Crystal & Symmetry & System & Functional & Remark & Highest Γ-point phonon frequency [1/cm] \\
\hline
rock-salt HfC & Fm-3m, No. 225 & - & HSE06 & without LO-TO splitting & 423 \\
ordered ZnS$_{0.75}$Te$_{0.25}$ & R3m, No. 160 & - & r2SCAN & without LO-TO splitting & 335 \\
Li6PO5Cl & F-43m & - & r2SCAN & without LO-TO splitting & 1040 \\
Ta$_3$Mn$_2$Fe & P4/mmm, No. 123 & lattice parameters set to V$_3$Mn$_2$Fe values & MACE-MPA-0 (machine-learned potential) & without LO-TO splitting & 361 \\
MAX-phase Nb$_2$GaC & - & -1.5% (0001) biaxial strain & MACE-MPA-0 (machine-learned potential) & without LO-TO splitting & 530 \\
Sr$_2$SnPbSi & Pm, No. 6 & - & r2SCAN & without LO-TO splitting & 283 \\
Pt7Te & Fm-3m & - & PBEsol & without LO-TO splitting & 178 \\
Ti3Mn2Fe & P4/mmm & - & PET-OMat-S (machine-learned potential) & without LO-TO splitting & 316 \\
rock-salt YN & Fm-3m & +1% biaxial strain in the (001) plane & HSE06 & without LO-TO splitting & 234 \\
Mg8Cu2AlZn & P422 & +1% uniaxial strain along [001], other dimensions held & r2SCAN & without LO-TO splitting & 308 \\
CaCuMgSi$_2$ & I-4m2, No. 119 & lattice parameters set to CaAgMgSi$_2$ values & HSE06 & without LO-TO splitting & 412 \\
BeCd$_2$Zn$_2$Se$_5$ & Imm2, No. 44 & - & PBEsol & without LO-TO splitting & 480 \\
Ag$_2$ZnSnS$_3$Se & P1, No. 1 & - & PET-MAD-S 1.6 (machine-learned potential) & without LO-TO splitting & 320 \\
Ba$_2$InO$_3$Br & P4/nmm, No. 129 & -1% (001) biaxial strain & PBEsol & without LO-TO splitting & 563 \\
ordered TiS$_{1.25}$Te$_{0.75}$ & P3m1, No. 156 & - & r2SCAN+D3(BJ) & without LO-TO splitting & 372 \\
SrZnP & C2/m, No. 12 & - & r2SCAN & without LO-TO splitting & 260 \\
AgCu$_2$Bi & Pmmn, No. 59 & lattice parameters set to InCu$_2$Bi values & PBEsol & without LO-TO splitting & 212 \\
pyrite-type ZnO$_2$ & - & -4.5% (001) biaxial strain & r2SCAN & without LO-TO splitting & 910 \\
In$_2$Ga$_2$PAs$_3$ & R3m, No. 160 & +1% (10-10) biaxial strain & PET-OMAD-S (machine-learned potential) & without LO-TO splitting & 312 \\
L10 NiFe & P4/mmm & +0.5% biaxial strain in the (110) plane & HSE06 & doubtful: it relaxed to a cell whose proportions differ from the given one's by over 8%; without LO-TO splitting & 254 \\
Ni$_2$AuGa & P4/mmm, No. 123 & (001) biaxial strain, ε$_∥$ = +2.4%, ε$_⊥$ = 0 & HSE12s & without LO-TO splitting & 216 \\
ScB3N4 & P-4m2 & on the lattice of AlB3N4 & r2SCAN & without LO-TO splitting & 1187 \\
ZnCdGa$_4$O$_8$ & C2/m, No. 12 & shear strain of +2.4% between the [001] and [010] directions & r2SCAN & without LO-TO splitting & 701 \\
Cs$_2$SbOF$_5$ & I4mm, No. 107 & - & r2SCAN+D3(BJ)-ATM & without LO-TO splitting & 796 \\